Computed values

According to PBEsol, NaInRe2O8 (space group I-4) has a lowest ω_opt(Γ) (< 0 if imaginary) of 36.92 cm⁻¹.